{"formula": "hydroxyl-terminated α-Al2O3(0001), 15.3 bridging OH per nm²", "case": "reaction O-H* + O-Hf(OH)3* → (O)2Hf(OH)2* + H2O (condensation; following O-H* + HfCl4 → O-HfCl3* + HCl and then O-HfCl3* + H2O → O-HfCl2(OH)* + HCl and then O-HfCl2(OH)* + H2O → O-HfCl(OH)2* + HCl and then O-HfCl(OH)2* + H2O → O-Hf(OH)3* + HCl; the grafted Hf is bonded to one O and two OH of the surface), in-plane supercell area 1.37 nm²", "xc": "RPBE//r2SCAN+rVV10", "remark": "not checked against measurements; the path ends above the lowest product, and the step's own rise may be far lower", "overall barrier height, largest energy difference between any state and a later, higher one, counting desorption [eV]": 1.11}
{"formula": "amorphous In-Ga-O with In:Ga = 2:1", "case": "nearest metal to an H on metal at an O vacancy holding two H (charge +2)", "xc": "HSE06 on r2SCAN geometries", "remark": "such values missed their lab check; a learned potential made the glass; some sites include a lasting rearrangement of the glass", "⁷¹Ga nuclear quadrupole coupling constant C_Q (mean absolute value, 5 sites with Ga in that position) [MHz]": 20.3, "magnitude of the weakest ⁷¹Ga NMR quadrupolar coupling C_Q among 5 such Ga sites [MHz]": 13.7, "magnitude of the strongest ⁷¹Ga NMR quadrupolar coupling C_Q among 5 such Ga sites [MHz]": 24.7, "standard deviation (1σ) of the magnitude of the ⁷¹Ga quadrupolar coupling constant C_Q over 5 sites where that atom is Ga [MHz]": 4.5}